First-principles data

[DFT-LDA] ordered MoS1.5Se0.5 in P-6m2, neutral molybdenum-on-selenium antisite, supercell of 36 atoms (remark: doubtful: the moment doesn't fit the electron count, so bands are partly filled on this k-mesh): total spin magnetic moment of the cell = 0.911 μB, maximum atom-resolved spin moment = 0.645 μB
[PW91] sodium cadmium oxide (NaCdO2) in R-3m, manganese dopant on a cadmium site, 25% Mn doping: total spin magnetic moment of the cell = 1.156 μB, maximum atom-resolved spin moment = 2.208 μB
[GGA-PBE] ordered Mg0.375Zn0.625O in Pm, neutral magnesium vacancy (site 3 of 3), supercell of 32 atoms: total spin magnetic moment of the cell = 1.957 μB, maximum atom-resolved spin moment = 0.313 μB
[GGA-PBEsol] Si3Ge3N8 in Pm, Bi substituting for Si (site 3 of 3), 1 in 6 (remark: doubtful): total spin magnetic moment of the cell = 0.500 μB, maximum atom-resolved spin moment = 0.076 μB
[GGA-PBE] AlCuSiSe4 in I-4, neutral copper-on-silicon antisite, supercell of 35 atoms (remark: doubtful): total spin magnetic moment of the cell = 0.195 μB, maximum atom-resolved spin moment = 0.031 μB
[GGA-PBE] ordered AlP0.5As0.5 in P3m1, neutral aluminum vacancy (site 5 of 6), supercell of 48 atoms (remark: doubtful: the moment doesn't fit the electron count, so bands are partly filled on this k-mesh): total spin magnetic moment of the cell = 1.222 μB, maximum atom-resolved spin moment = 0.352 μB
[AM05] sodium magnesium arsenide (NaMgAs) in P4/nmm, neutral arsenic interstitial, supercell of 48 atoms: total spin magnetic moment of the cell = 0.986 μB, maximum atom-resolved spin moment = 0.143 μB
[GGA-PBE] calcite CaCO3 in R-3c, neutral calcium vacancy, supercell of 40 atoms: total spin magnetic moment of the cell = 2 μB, maximum atom-resolved spin moment = 0.176 μB